Calculations on a Na-for-Mo substitution (NaMo) in 2H-MoSe2 with r²SCAN+rVV10 yield a Bader charge of the Na atom (defect charge +1) of 0.80 e, a Bader charge of the Na atom (defect charge 0) of 0.80 e, a Bader charge of the Na atom (defect charge -1) of 0.80 e and a Bader charge of the Na atom (defect charge -2) of 0.80 e.